Mg-Rh-Cu compound Mg3RhCu2 (P4/mmm, #123), (110)-oriented surface, 6.6 Å thin film
functional: r2SCAN+SOC
theoretical E_gap: 0.00 eV

ordered Mg0.75Zn0.25O (Cm, #8), Na-on-Mg substitution (NaMg) (site 1 of 3), 1 in every 12 substituted
functional: MS0
remark: doubtful: it includes the strain energy of another functional's geometry
substitution energy: 4.60 eV

magnesium yttrium sulfide MgY2S3 (P-3m1, #164), (11-20)-oriented surface, 7.6 Å thin film
functional: r²SCAN
WF: 2.53 eV

Ca2Pt2In3Sn (Cm), Zn substituting for In (next to 5 Ca, 3 In, 3 Pt and 1 Sn), 16.7% Zn
functional: HSE06
DOS within ~0.4 eV of EF: 0.319 states/eV per atom

Ta-Ru-Al compound Ta3Ru4Al (P4/mmm, #123)
functional: PBEsol
compression modulus: 256 GPa

InGeS3 (C2/m), sheet, 1 layer
functional: r2SCAN+D3(BJ)
energy of cleavage: 0.29 J m-2

ordered Hg0.25Mg0.625Cd0.125Te (Pm, #6)
functional: r²SCAN
mean atomic volume: 34.4 Å³/atom

HfSn2S3Se3, Pb-on-Sn substitution (PbSn) (next to 4 S and 2 Se) in a sheet, 16.7% Pb substitution
functional: HSE06
ionization potential (IP): 6.64 eV

Gd2Zr2O7 (Fd-3m), F substituting for O (next to 2 Zr), 1 in 28
functional: r²SCAN
net spin magnetic moment per cell: 57 μ_B
largest atomic spin magnetic moment: 6.922 μ_B

LiH2N, Ni-on-Li substitution (NiLi) in a sheet, 12.5% Ni substitution
functional: r²SCAN
remark: doubtful: the cells may differ in a second way, such as a distortion that only some of them made, so their differences needn't come from the stated change
ionization potential (IP): 3.09 eV

Li2TlAlSe4 (C2)
functional: HSE06
theoretical E_gap: 2.49 eV

A15 Ta3Sn
functional: HSEsol
DOS within ~0.4 eV of EF: 0.752 states/eV per atom

ruthenium nickel boride Ru2NiB2 (P4/mbm, #127), Co-on-Ru substitution (CoRu), 1 in every 16 substituted
functional: AM05
DOS within ~0.4 eV of EF: 0.673 states/eV per atom

Mo4ReS8Se2 (Cm, #8), freestanding sheet, 1-layer-thick film
functional: optB86b-vdW
WF: 4.18 eV

Sr-In compound Sr2In (P31m, #157), Ag-on-In substitution (AgIn) (6-fold site), 1 in every 9 substituted
functional: PBEsol
DOS within ~0.4 eV of EF: 0.949 states/eV per atom

manganese aluminum oxide Mn2AlO6 (P-31m, #162), (10-10)-oriented surface, 8.1 Å thin film
functional: r²SCAN
surface energy σ: 2.07 J m-2

V4Au2CN (10-10) (P-3m1, #164), 10.1 Å thin film
functional: HSE06
DOS within ~0.2 eV of EF: 0.509 states/eV per atom

Pd-Ni-Ga compound PdNiGa (P4/nmm, #129), Fe-on-Pd substitution (FePd), 1 in every 8 substituted
functional: HSE06
DOS within ~0.4 eV of EF: 0.271 states/eV per atom
spin polarisation of the electronic states near the Fermi level: -13.16 %
net spin magnetic moment per cell: 5.071 μ_B
largest atomic spin magnetic moment: 3.462 μ_B

diyttrium carbide, slab model of the (11-20) surface, ~7 Å thick
functional: MGGAC
DOS within ~0.2 eV of EF: 0.596 states/eV per atom

Ca-Ni compound CaNi2 (P63/mmc, #194), (10-10)-oriented surface, 4.3 Å thin film
functional: HSE06
DOS within ~0.2 eV of EF: 0.261 states/eV per atom
spin polarisation of the electronic states near the Fermi level: -0.63 %
largest atomic spin magnetic moment: 0.906 μ_B

Sc8P3S4 (C2/m), neutral Sc vacancy (next to 3 P and 3 S), 30-atom cell
functional: r²SCAN
mean outward relaxation of the nearest neighbours around the defect: -0.003 Å
largest displacement magnitude among host-lattice atoms: 0.049 Å

Ni-Yb compound NiYb, slab model of the (010) surface, ~10 Å thick
functional: r²SCAN
remark: doubtful
WF: 3.32 eV

cesium gold hydride Cs2AuH5 (I4mm, #107), (100)-oriented surface, 15.5 Å thin film
functional: r²SCAN
surface energy σ: 0.16 J m-2

ordered Ba0.5Sr0.5Sn0.5Ge0.5N2 (I-4, #82)
functional: LMBJ
theoretical E_gap: 2.89 eV

ordered In0.5Ga0.5S0.5Se0.5 (R3m, #160), neutral In vacancy defect (VIn) (next to 1 Ga and 3 S), 32-atom supercell
functional: LDA
theoretical largest energy gap near the Fermi level: 0.487 eV
theoretical E_LUMO − E_HOMO: 0.000 eV

tantalum palladium antimonide TaPd9Sb2 (P4/mmm, #123), Zn-on-Pd substitution (ZnPd) (site 1 of 4), 5.56% Zn substitution
functional: r²SCAN
lattice parameter along the a axis: 3.982 Å
c-axis length: 12.21 Å
avg. dopant–NN distance (12 neighbors): 2.723 Å
lattice volume change on a per-atom basis: 0.881 %

ordered Sn0.5Ge0.5O2 (001) (Pmmm, #47), 9.8 Å thin film
functional: LDA
theoretical E_gap: 0.85 eV

Fe-Ir-Ni compound Fe2Ir5Ni2, slab model of the (001) surface, thickness ≈ 11 Å, indices referred to the ordered cell, Cu substituted for the outermost Fe
functional: HSE06
total magnetic moment per atom: 0.73 Bohr magnetons per atom

Y4ScSe4 (I4/m), (110) surface, 12.3 Å film
functional: PBEsol
surface energy σ: 0.87 J m-2

ZnYInGeN4 (C2)
functional: LDA
remark: doubtful: it includes the strain energy of another functional's geometry
enthalpy of mixing ΔH_mix from the I-42m end members ZnY2GeN4 and ZnIn2GeN4: -13.60 meV atom⁻¹

LuWN3 (C2/c)
functional: HSE06
ΔEf: -1.04 eV/atom

yttrium scandium indium nitride YSc5InN7 (R3m, #160)
functional: r2SCAN+rVV10
theoretical largest energy gap near the Fermi level: 0.666 eV
theoretical E_LUMO − E_HOMO: 0.666 eV